Computed values

Compound, Space group, System, Method, Remark, Result
rhenium cluster (n = 5) on a bare alpha-phase Al2O3(0001) substrate, -, not reacted with the substrate, rev-vdW-DF2, the same calculation in r2SCAN+rVV10 missed its lab check; the flat form isn't level, energy of the heaped or upright form less the flat-lying form -0.63 eV
amorphous InGaZnO4 (a-InGaZnO4), -, "Zn atom (bonded to 4 O; to 5 O without the defect; 2.16 Å from the defect) at an O vacancy holding one H (charge +1; as H on metal; the missing O was bonded to 1 Ga and 2 Zn; nearest metals Ga at 1.7 Å, Zn at 2.2 Å, Zn at 2.3 Å, Ga at 3.2 Å and Ga at 3.4 Å)", DFT-r2SCAN, such values missed their lab check; a learned potential made the glass, ⁶⁷Zn quadrupolar coupling constant C_Q 14.0 MHz; η (EFG) 0.39
amorphous In-Ga-Zn oxide (In:Ga:Zn = 2:2:1), -, "O atom (bonded to 1 In, 1 Ga and 2 Zn; 3.67 Å from the defect) at interstitial H (charge -1; as H on metal; nearest metals Zn at 1.9 Å, In at 1.9 Å, In at 2.1 Å, In at 3.2 Å and In at 3.3 Å)", DFT-r2SCAN, "not checked against measurements; a learned potential made the glass; usually not the lowest form at this charge; without the cell's charged background, about 0.2 eV higher per unit of positive charge; with the core hole its sign may differ", initial-state contribution to the O 1s binding energy shift from the average over O atoms in the defect-free film -0.20 eV; change in the atom's initial-state O 1s binding energy on introducing the defect -0.09 eV
monoclinic ZrO2(010) sandwiched between TiN(001) electrodes with an excess of 5.5 O atoms/nm², -, "C on O's site (0.8 Å outside the electrode's outer plane; nearest its centre are C at 0.0 Å, N at 1.3 Å and Ti at 1.9 Å) in a stack", PBEsol on r²SCAN geometries, atoms' shifts narrowly missed their lab check; one small model of the interface; includes a wider rearrangement of the stack; atoms move off their sites, initial-state shift in the 1s binding energy of one nitrogen atom caused by the defect centered 1.3 Å away 0.88 eV; initial-state shift in the 2p binding energy of one titanium atom caused by the defect centered 1.9 Å away -1.42 eV; initial-state shift in the 2p binding energy of one titanium atom caused by the defect centered 2.1 Å away -0.66 eV; initial-state shift in the 3d binding energy of one zirconium atom caused by the defect centered 2.4 Å away 0.03 eV; initial-state shift in the 2p binding energy of one titanium atom caused by the defect centered 2.6 Å away -0.04 eV; initial-state shift in the 1s binding energy of one oxygen atom caused by the defect centered 2.6 Å away -0.28 eV
anosovite-type Ta3N5, -, "point defect Si_{Ta}, Wyckoff position 8f, coordinated by 6 N at 2.09 Å on average, all Δμ = 0", DFT-HSE06, a hybrid suits this metal reservoir poorly; not checked against measurements, formation energy (E_F = E_g/2) 3.07 eV; lowest-formation-energy charge state at midgap -1 e; E_form at the VBM (q = +3) -0.32 eV; E_form at the VBM (q = -1) 4.20 eV
Co, P6_3/mmc, "freestanding 0.49-nm-thick (11-20)-oriented thin film, 4-layer slab", RPBE on rescaled PBEsol geometries, -, "g(E_F), electronic density of states per atom at the Fermi level 1.08 states/(eV atom)"
a-HfO2 with a surface OH coverage of 6.7 per nm², -, "(cyclopentadienyl)tris(dimethylamido)hafnium adsorbed on a full inhibitor layer of pivalic acid (bound by tBuCOOH + OH* → C5H9O2* + H2O; 3.3 per nm²), in-plane cell area 1.19 nm²", rev-vdW-DF2//r²SCAN+rVV10, not checked against measurements; one patch of a glass that a learned potential made, "adsorption energy for molecular (undissociated) adsorption, negative if favorable -0.60 eV"
prereaction complex for gas-phase formation of SiH2ClN(CH3)2 and H2 from SiH3N(CH3)2 and HCl by protonolysis, -, singlet state, r²SCAN-D4//ωB97X-D3(BJ), not checked against measurements, ΔH(298 K) relative to separated reactants -41.1 kJ mol⁻¹
YCo2B2, I4/mmm, "(101) top surface, current along [010], single crystal with fully diffuse surfaces", r²SCAN + a Boltzmann size-effect model, not checked against measurements; its bulk resistivity comes from a calculation that missed its lab check, electrical resistivity at T = 295 K for a square cross-section interconnect line with 5 nm width 54.5 micro-ohm cm; electrical resistivity at T = 295 K for a square cross-section interconnect line with 10 nm width 34.0 micro-ohm cm; electrical resistivity at T = 295 K for a square cross-section interconnect line with 20 nm width 23.7 micro-ohm cm
amorphous 2:1:1 indium-gallium-zinc oxide, -, "O atom (bonded to 2 In and 1 Zn; to 3 In and 1 Zn without the defect; 2.98 Å from the defect) at interstitial H (charge +1; as a hydroxyl; nearest metals Ga at 2.5 Å, In at 2.6 Å, In at 2.6 Å, Zn at 2.8 Å and In at 2.9 Å)", LAK on r²SCAN geometries, "such values missed their lab check; a learned potential made the glass; the sign means little, as η is near 1", C_Q (e²qQ/h) of ¹⁷O 2.32 MHz
supported cluster of 2 titanium atoms on bare β-Si3N4(0001), -, "most stable isomer identified, with any surface reaction", r²SCAN+rVV10, "this method missed its lab check; it reacts with the surface, and a lower structure may well be missing; the surface is metastable, as it has a lower form", E_b = [n E_adatom/slab − E_cluster/slab − (n − 1) E_slab]/n -0.16 eV; excess energy per atom relative to the bulk metal -1.33 eV; E_b/n relative to isolated gas-phase atoms (positive = bound) 6.20 eV
gas-phase reaction GeMe3(acac) → GeMe2(acac) + Me, -, acac: acetylacetonato, ωB97M-V//PBE0-D3(BJ), -, "bond dissociation enthalpy, ΔH_298 247.4 kJ mol⁻¹; reaction Gibbs free energy at 298 K and 1 bar 206 kJ mol⁻¹; reaction Gibbs free energy at 500 K and 1 bar 175 kJ mol⁻¹; reaction Gibbs free energy at 700 K and 1 bar 145 kJ mol⁻¹"
the gas-phase dissociative electron attachment e⁻ + Mo(EtCp)(CO) → Mo(CO) + EtCp⁻, -, -, PBE0-D3(BJ)//ωB97X-D3(BJ), not checked against measurements, thermochemical threshold at 0 K 2.37 eV
α-quartz SiO2, P3_221, "B_{Si}–As_{Si} center, charge-state-specific ground-state geometry", DFT-HSE06, the supercell may bias an open shell's anisotropy; not checked against measurements, "lowest eigenvalue of the elastic dipole tensor in charge state +1, with the Fermi level at the VBM (positive for lattice expansion) -6.6 eV; P_2 (principal elastic dipole components ordered P_1 ≤ P_2 ≤ P_3, positive = expansive), q = +1, E_F = E_VBM -4.3 eV; largest principal value of the elastic dipole tensor in charge state +1 with the Fermi level at the VBM (positive for lattice expansion) -3.6 eV"
bond-breaking step that turns adsorbed SiClF3 into adsorbed SiClF2 plus fluorine adatom on Co/Si-terminated CoSi(100), -, -, harmonic transition-state theory on rev-vdW-DF2, "this method missed its lab check on barriers; only an estimate, as no saddle converged", "decadic logarithm of the forward rate coefficient in s⁻¹ at 200 °C 6.0; decadic logarithm of the forward rate coefficient in s⁻¹ at 300 °C 7.0; decadic logarithm of the forward rate coefficient in s⁻¹ at 400 °C 7.8; lg(k_rev/s⁻¹) at 300 °C, site-normalised, unit coverages 1.3; log10 of the reaction probability per gas-surface collision at 300 °C -5.7"
gaseous TiF(OH)3⁻, -, "doublet, anion of: fluorotrihydroxotitanium", ωB97X-D3(BJ), -, minimum Hirshfeld spin population ρ_s of an individual OH ligand 0.02; maximum Hirshfeld spin population on a single hydroxo ligand 0.03